formula	system	functional	remark	result
(101) surface of α-cristobalite SiO2 with 4.9 Q³ silanols per nm²	reaction O-In(NMe2)2* + H2O → O-In(NMe2)(OH)* + HNMe2 (co-reactant's ligand exchange; following O-H* + In(NMe2)3 → O-In(NMe2)2* + HNMe2; the grafted In is bonded to one O and one OH of the surface), lateral cell size 1.63 nm²	r2SCAN+rVV10	the starting surface has a lower form	highest occupied level of the slab relative to the vacuum level after the reaction and removal of any gaseous product -6.23 eV; E_LUMO − E_vac of the slab after reaction, with any gaseous byproduct removed -2.24 eV; Δμ_⊥ per cell after the step vs. the surface before it (positive outward, any gas product removed) -0.19 e Å
OH-Si(111) (every atop Si site bearing one OH)	etch step (*Si)3Si(OH) + HF(g) + H2O(g) → (*Si)3SiF + H2O(g) + H2O(g) (HF replacing OH, with H2O as the proton's relay), 1.15 nm² slab model	r2SCAN+rVV10	its k-points omit Γ, so the gap may be too wide	highest occupied level of the slab relative to the vacuum level before reaction -4.56 eV; slab LUMO energy vs. vacuum before the reaction step -3.26 eV; highest occupied energy level of the slab relative to vacuum after the reaction step and removal of any gaseous product -4.77 eV; vacuum-referenced energy of the slab's lowest unoccupied state after reaction and desorption of any volatile product -3.46 eV
dimerized Si0.5Ge0.5(100)-(2×1) with all dimer atoms singly capped by chlorine	etch step (*Si)GeCl3 + *Ge-Cl → *Si + *Ge + GeCl4(g) (GeCl4 leaving, with a neighbour's Cl; once the site has reacted with 2 Cl2), at the Ge that starts bonded to Cl at 2.18, Cl at 2.18, Cl at 2.19, Cl at 2.78 and Si at 2.53 Å, whose 2.53 Å bond breaks, 1.22 nm² cell	r2SCAN+rVV10	includes the strain of a crowded layer; its k-points omit Γ, so the gap may be too wide; may include the relief of strain in an etched pit; one random arrangement of the alloy	highest occupied energy level of the slab relative to vacuum after the reaction step and removal of any gaseous product -6.33 eV; vacuum-referenced energy of the slab's lowest unoccupied state after reaction and desorption of any volatile product -5.61 eV
H-terminated Ge(111) (one H per surface Ge atom)	etch step (*Ge)2GeH2 → the surface without it + GeH2(g) (GeH2 leaving; once the site has reacted with 1 H2), 1.25 nm² slab model	r2SCAN+rVV10	its k-points omit Γ, so the gap may be too wide	highest occupied level of the slab relative to the vacuum level before reaction -4.74 eV; slab LUMO energy vs. vacuum before the reaction step -3.20 eV